First-principles data

When Se(O) in ferroelectric lithium niobate is calculated with DD-RSH-CAM, the shortest Se–O separation, defect charge +4 is 1.75 Å, the Δr(Se) from the lattice site, q = +4 is 1.64 Å, the shortest Se–O separation, defect charge +2 is 1.80 Å, the Δr(Se) from the lattice site, q = +2 is 0.76 Å, the shortest Se–Li separation, defect charge 0 is 2.28 Å and the Δr(Se) from the lattice site, q = 0 is 0.44 Å.